Calculated properties

Ir(MeCp)(chd) adsorbed on Ir(211) precovered with 1.6 (MeCp) per nm², 1.82 nm² cell, chd: 1,3-cyclohexadiene | rev-vdW-DF2 (remark: an adsorbate's ring lies on the surface, and has nearly left its metal) | shortest bond from adsorbate Ir to surface Ir: 2.58 Å | shortest bond from adsorbate C to surface Ir: 2.10 Å | longest C-C bond length within the adsorbate: 1.55 Å | longest Ir-C bond length within the adsorbate: 2.19 Å